With PBEsol, we obtain for a (111) surface slab of CoSi₂ (approximately 9 Å thick, with V on the outermost Si sites) a WF of 3.35 eV.

Calculations on MoAlB MAB phase(001) (4.6-Å-thick slab) with r²SCAN yield a WF of 4.37 eV.

Calculations on MoGeSi(010) (Fdd2) (4.4-Å-thick slab) with PBEsol yield a WF of 4.41 eV.

Calculations on a sheet of Hf2ZrSe4Te2 (C2/m) (2 layers) with optB88-vdW yield a WF of 5.17 eV.

With PBE, we obtain for the (100) surface of PtCu2 (C2/m) (7.9 Å film) a WF of 4.90 eV.

With PBEsol, we obtain for the (100) surface of epsilon-Cu3Sn (Pmmn) (8.5 Å film) a WF of 4.66 eV.

Calculations on CdAl₂(100) (Immm) (10.1-Å-thick slab) with PBEsol yield a WF of 4.14 eV.

Calculations on epsilon-Au₃In(100) (7.1-Å-thick slab) with PBE+D3(BJ) yield a WF of 4.63 eV.